Computed values

formula, symmetry, case, method, formation energy from the elements [eV/atom]
BaTb2O4, C2/m, -, DFT (r2SCAN), -3.56
CsTbTeI2, Pnma, -, r2SCAN+rVV10, -1.73
CuBe3Zn2, R-3m, -, DFT (r2SCAN), -0.06
pyrite-type copper ditelluride, -, -, r2SCAN+D4, -0.01
chalcopyrite InAlAs2, I-42d, -, DFT (r2SCAN), -0.51
CaGe2O5, P-1, -, DFT (r2SCAN), -2.28
Ca4TiSnGe4F30, R-3, -, DFT (r2SCAN), -3.27
Ac4C9, I-43d, -, DFT (r2SCAN), -0.21
CaMg(O2)2, C2, -, DFT (r2SCAN), -1.89
Zr5Ge2Bi2, Cmce, -, DFT (r2SCAN), -0.72
Fe2Au3B, P2_1/m, -, DFT (r2SCAN), -0.01
Zr5N7, C2/m, -, DFT (r2SCAN), -1.61
Mo2CS2, Cmcm, without spin polarization, DFT (r2SCAN), -0.14
CoGeSe, P2_1/c, -, r2SCAN+rVV10, -0.28
InGa2N3, Cmc2_1, -, hybrid DFT (HSE06), -0.34
Si2As4Se, Pnma, -, HSE06+D3, -0.02